First-principles data

[transition-state theory on HSE06-D3(BJ)//r2SCAN+rVV10] clean Si0.75Ge0.25(001)-2×1, strained to the lattice of Si (−1.0%), reaction GeH4(g) → GeH3* + H* (dissociative adsorption; GeH3 goes to the Ge atom and H to the Si atom) at the two atoms of one dimer (bare Si and bare Ge), 2.36 nm² cell (remark: r2SCAN+rVV10 missed its lab check on barriers; one random arrangement of the alloy; other bonds change too): log10(k/s⁻¹) from the adsorbed state at 800 °C = 10.5, log10(k/s⁻¹) from the adsorbed state at 1000 °C = 10.9
[HSE06 (relaxed in HSE06)] O at an interstitial site in amorphous In-Zn oxide (In:Zn = 1:2 at. ratio), at a site where it rests at charge 0 as a peroxide ion, with O bonded to In at 2.18 Å, In at 2.23 Å, In at 2.32 Å, and O bonded to Zn at 2.02 Å, Zn at 2.05 Å, Zn at 2.27 Å (remark: a learned potential made the glass; not checked against measurements, and a related check on crystals missed; one site in one model; includes a lasting rearrangement of the glass): charge-state transition level (−2/0) referenced to the VBM = 1.44 eV
[HSE06-D3(BJ) on r2SCAN+rVV10 geometries] antiparallel (AP) bilayer HfS2 at 50% of the sliding displacement from AbC/AcB to AbC/BaC, with -2% biaxial strain applied, stacking notation starts at the bottom, capitals mark anions (remark: not checked against measurements; sensitive to the layer spacing, which this method didn't relax): ΔE vs. AbC AcB stacking = 16.27 meV per unit cell
[DFT-HSE06] silicon, vacancy–C defect pair (V_{Si}–C_{Si}), spin magnetic moments of 0 and 1 μB in charge states 0 and -1, respectively (remark: the spin is unsure; may be a broken-symmetry spin state; other motions may carry the capture; such barriers missed their lab check, and real ones can be far lower): activation barrier for capture of an electron at charge 0, Marcus model = 0.38 eV
[a mean-field microkinetic model on r2SCAN+rVV10//rev-vdW-DF2 (worse than guessing on published processes)] thermal ALD of RuAl on Al-terminated RuAl(100) from Ru(tmm)(CO)3, then AlH3(N(CH3)3), doses: 10 Pa for 2 s then 100 Pa for 10 s, with 5 s purges, tmm: trimethylenemethane (remark: this model missed its lab check; growth from the precursor alone may be false; the model has no sink for the precursor's carbon, so any that stays limits growth; some by-products' volatility is assumed; no growth of RuAl, with solid C favoured; that may be false, as this functional puts deposition too far uphill): net GPC (Al, 100 °C) = 0.00 atoms/nm², net GPC (Ru, 100 °C) = 0.00 atoms/nm²
[DFT-r2SCAN] amorphous InGaZnO4, Ga atom (bonded to 4 O; 3.24 Å from the defect) at interstitial H (charge +1; as a hydroxyl; nearest metals In at 2.3 Å, Ga at 2.4 Å, In at 2.5 Å, Ga at 2.6 Å and Ga at 2.9 Å) (remark: such values missed their lab check; a learned potential made the glass): quadrupole interaction constant C_Q of the ⁷¹Ga nucleus = 15.7 MHz, asymmetry ηQ of the quadrupole coupling tensor = 0.38
[binary-encounter-Bethe (BEB) theory on Hartree-Fock orbitals with an ωB97M-V threshold] gaseous TaO2I, name: iododioxotantalum (remark: not checked against measurements; Hartree-Fock's electronic state may differ from DFT's): Maxwellian electron-impact ionization rate coefficient at Te = 2 eV = 2.9e-16 m³/s, Maxwellian electron-impact ionization rate coefficient at Te = 3 eV = 2.5e-15 m³/s, Maxwellian electron-impact ionization rate coefficient at Te = 5 eV = 1.7e-14 m³/s, Maxwellian electron-impact ionization rate coefficient at Te = 10 eV = 8.3e-14 m³/s
[transition-state theory on HSE06-D3(BJ)//r2SCAN+rVV10] AlN(10-10), with one F on each top Al and one H on each top N, etch step *NH + HF(g) → F (on 1 Al) + *NH-H (HF splitting its H-F bond), 0.93 nm² cell (remark: not checked against measurements): log10 of the rate of passage through the TS in s⁻¹ per free site from the gas-phase reactant at 1 Torr and 25 °C = -20.1, log10 of the rate of passage through the TS in s⁻¹ per free site from the gas-phase reactant at 1 Torr and 250 °C = -10.5, log10 of the rate of passage through the TS in s⁻¹ per free site from the gas-phase reactant at 1 Torr and 600 °C = -5.4, log10(k/s⁻¹) for barrier crossing from the adsorbed state at 25 °C = -17.7, log10(k/s⁻¹) for barrier crossing from the adsorbed state at 250 °C = -5.1, log10(k/s⁻¹) for barrier crossing from the adsorbed state at 600 °C = 1.5
[RPBE//rev-vdW-DF2] the reaction Rh(C2H4)2(Cp)* → Rh(cyclo[CCHCHCHCH])(C2H4)2* + H* on Rh(111) precovered with 5.1 H per nm², 1.57 nm² cell (remark: the reactant is unbound in this method, so this means little): activation energy from the adsorbed reactant = 0.47 eV
[transition-state theory on rev-vdW-DF2//r2SCAN+rVV10] amorphous HfO2 surface bearing 6.7 OH groups per nm², reaction O-[C4H12NSi]* + HfCp(OMe)3 → O-Hf(C5H5)(OMe)2* + [C4H12NSi]OMe (HfCp(OMe)3 = (cyclopentadienyl)trimethoxohafnium) at a full inhibitor layer of bis(dimethylamino)dimethylsilane (bound by SiMe2(NMe2)2 + H* → SiC4H12N* + C2H7N; 1.7 per nm²), less one molecule per cell,, supercell area 1.19 nm², p_gas = 10 Pa (remark: not checked against measurements; one patch of a glass that a learned potential made; with estimated vibrations): log10 k_fwd (k_fwd in s⁻¹, adsorbed reactant) at 250 °C = -4.6
[RPBE + transition-state theory with a kT/h prefactor] Si dangling bond back-bonded to three Si atoms near the Al2O3/Si(001) interface, 0.9 Å into the Si from interface 1, the upper (001) face of Si against Al2O3, total charge 0, reaction: Si-H → bare Si + H in a nearby bond (remark: one path at one site in one model; the same calculation in HSE06 missed its lab check): log10 of the zero-point-energy-corrected forward reaction frequency in Hz (s⁻¹) at 125 °C = -8.1, log10 of the zero-point-energy-corrected forward reaction frequency in Hz (s⁻¹) at 400 °C = 0.7
[PBEsol on r2SCAN+rVV10 geometries] unsupported (001) nanosheet comprising 6 cationic layers of t-ZrO2 (P42/nmc), 3.6 × 3.6 × 5.2 Å cell setting, surface peroxide formed by adding 2 O per face per 26 Å² cell (remark: not checked against measurements): surface energy γ (mean of both faces, relative to the crystal and free O2 at 0 K) = 1.63 J m-2, excess energy over the bulk monoclinic (P21/c) polymorph and free O2 molecules at 0 K = 515.8 meV per cation, relative energy of the parent bulk polymorph, referenced to bulk monoclinic P21/c = 78.7 meV per cation, ΔE_rxn for bare film + O2 → surface peroxide, per O added (negative if exothermic) = 0.219 eV, absolute difference in E_vac between the top and bottom surfaces = 0.00 eV
[rev-vdW-DF2] reaction CH2NH2* → CH2* + NH2* on Al-terminated γ-TiAl(110): d(C–N) at the transition state for the bond being cleaved = 1.93 Å, magnitude of the imaginary frequency at the transition state in the rigid-slab approximation = 460 cm^-1, q_ads(TS), net Bader charge = -1.19 e, ΔZPE‡ (forward) = -0.14 eV
[HSE06 on r2SCAN geometries] a-InZnO (In:Zn = 1:1), O atom (bonded to 2 In and 2 Zn at 2.01 to 2.31 Å), no defects, quench #3 (remark: such values missed their lab check; a learned potential made the glass): ¹⁷O NMR quadrupolar coupling parameter C_Q = -1.85 MHz
[B2GP-PLYP-D3(BJ)//ωB97X-D3(BJ)] gas-phase dissociative electron attachment e⁻ + RuEt → Ru⁻ + C2H5 (remark: not checked against measurements; a species has a lower, rearranged form; an atom's spin-orbit lowering may be too small): reaction threshold energy from thermochemistry at 0 K = 1.23 eV
[optB88-vdW//rev-vdW-DF2] reaction ring-C6* → chain-C6* on Si-terminated IrSi(011) (axes b < a < c), chain-C6: a chain of bare carbon atoms, ring-C6: a ring of bare carbon atoms (remark: the same calculation in rev-vdW-DF2 missed its lab check): activation energy from the adsorbed reactant = 0.82 eV
[transition-state theory on optB88-vdW//r2SCAN+rVV10 (no better than guessing on published processes)] bare Ru(0001) versus 4H-SiC(0001), with one OH on each top Si atom, initial uptake of RuO4 with no inhibitor, precursor partial pressure 10 Pa (remark: r2SCAN+rVV10 missed its lab check on sticking probabilities; first steps on ideal surfaces, not a film's selectivity; the limits are for a further step that takes 1 s or no time; this approach missed its lab check on selectivity; uptake on Ru(0001) may be too high; uptake on hydroxylated SiC is rough): lower bound on log10 of the Ru(0001):hydroxylated SiC uptake-rate ratio at 150 °C = 15.2, lower bound on log10 of the Ru(0001):hydroxylated SiC uptake-rate ratio at 250 °C = 13.0, lower bound on log10 of the Ru(0001):hydroxylated SiC uptake-rate ratio at 350 °C = 11.5, upper limit of log10(uptake rate on Ru(0001) / uptake rate on hydroxylated SiC) at 150 °C = 25.9, upper limit of log10(uptake rate on Ru(0001) / uptake rate on hydroxylated SiC) at 250 °C = 24.1, upper limit of log10(uptake rate on Ru(0001) / uptake rate on hydroxylated SiC) at 350 °C = 22.9
[optB88-vdW//rev-vdW-DF2] CH2CHC adsorbed on Si-terminated hexagonal MoSi2(10-11) (remark: the same calculation in rev-vdW-DF2 missed its lab check): ΔE_form (ref. CH4(g) and H2(g)) = 2.98 eV
[HSE06 ΔSCF on r2SCAN geometries] amorphous In-Ga oxide (In:Ga = 3:1), Ga atom (neighbours O at 1.87, 1.91, 1.98, 1.99 and 2.02 Å; nearest metal Ga at 3.03 Å), defect-free, quenched sample 1 (remark: not checked against measurements; a learned potential made the glass): EB(Ga 2p) − ⟨EB(Ga 2p, defect-free film)⟩ = -0.19 eV
[r2SCAN+SOC] niobium iridium silicide (NbIrSi) (Pnma), r2SCAN-relaxed structure, b < a < c: ρ₀λ product along a (constant mean free path approximation) = 49.8 ×10⁻¹⁶ Ω m², ρ₀λ product along b (constant mean free path approximation) = 41.3 ×10⁻¹⁶ Ω m², ρλ along the c axis at constant λ = 68.3 ×10⁻¹⁶ Ω m², ρλ product (constant mean free path, from the direction-averaged conductivity) = 50.9 ×10⁻¹⁶ Ω m²
[ωB97M-V without VV10//ωB97X-D3(BJ)] gaseous Se(SiMe3)Cl, name: chloro(trimethylsilyl)selenium: dipole moment = 2.92 D
[PBE0-D3(BJ)//ωB97X-D3(BJ)] the gas-phase dissociative electron attachment e⁻ + CFBrI → CBrI + F⁻ (remark: not checked against measurements): reaction threshold energy from thermochemistry at 0 K = 1.19 eV
[HSE06 (relaxed in HSE06)] H at an interstitial site in amorphous Ga-Zn oxide (Ga:Zn = 1:5 at. ratio), avg. over sites (remark: a learned potential made the glass; not checked against measurements): lowest single-hop barrier for proton transfer to another O, charge +1 = 0.78 eV, lowest barrier for a single H hop between metal atoms, charge state -1 = 0.83 eV
[DFT-r2SCAN] 3C-silicon carbide, Pt-on-C substitution (Pt_{C}), charge state +1, 1 unpaired electron: off-center displacement of Pt = 0.31 Å
[rev-vdW-DF2//r2SCAN+rVV10] bare (110) surface of rutile TiO2, ligand transfer O* + CCl4 → O-CCl3* + Cl*, which hands Cl to a top Ti atom (originally bonded to 5 O), simulation cell with a 1.15 nm² cross-section parallel to the surface (remark: not checked against measurements; other bonds change too; sensitive to the slab's thickness; the saddle may be that of another motion): reverse reaction barrier = 2.92 eV
[rev-vdW-DF2] tantalum disilicide(10-10) surface (P6422), outer planes as cut: Ta/Si2/Si/Ta2 at depths of 0.0/0.7/1.3/2.1 Å (remark: not checked against measurements): surface energy γ (at mid-range chemical potentials) = 2.76 J m-2, surface energy γ (Si-poor limit) = 2.69 J m-2, surface energy γ (Si-rich limit) = 2.83 J m-2
[optB88-vdW//rev-vdW-DF2] the reaction Ta(NH)Br* → Ta(HBr)N* on N-terminated ε-TaN(10-11) (remark: the same calculation in rev-vdW-DF2 missed its lab check): activation energy from the adsorbed reactant = 2.82 eV
[DFT (LDA)] wurtzite-structure Al0.67Sc0.33N containing 4.17 at.% magnesium and 4.17 at.% titanium relative to total cations, zero stress, one Al28Sc16Ti2Mg2N48 special quasirandom structure (SQS): static relative permittivity εr normal to c at constant strain = 10.14, static dielectric constant parallel to c at constant strain, ε∥^S = 15.00
[rev-vdW-DF2] PH adspecies on the Al termination of CuAl2(001) (theta phase) (remark: this method missed its lab check): ΔE_form (ref. PH3(g) and H2(g)) = -1.21 eV
[transition-state theory on ωB97M-V//PBE0-D3(BJ)] gas-phase reaction Ir(EtCp)(chd) + NH3 → Ir(NH2)(chd) + EtCpH, chd: 1,3-cyclohexadiene (remark: not checked against measurements; the saddle lies below the separated products; the barrier from the reactants' complex may be much higher): log10 of the effective first-order rate constant in s⁻¹ for 100 Pa of coreactant at 200 °C = -17.8, log10 of the effective first-order rate constant in s⁻¹ for 100 Pa of coreactant at 300 °C = -14.3, log10 of the effective first-order rate constant in s⁻¹ for 100 Pa of coreactant at 400 °C = -11.9
[DFT-r2SCAN] Σ57 (227)[1-10] symmetric tilt grain boundary in fcc Cu (remark: a lower structure may exist): largest cavity radius, center to nearest nucleus = 1.92 Å
[ωB97M-V//ωB97X-D3(BJ)] the gas-phase dissociation Si(OMe)3(OCH2CF3)⁺ → Si(OMe)2(OCH2CF3) + OCH3⁺ (rearranged) (remark: not checked against measurements): dissociation energy D_0 = 2.80 eV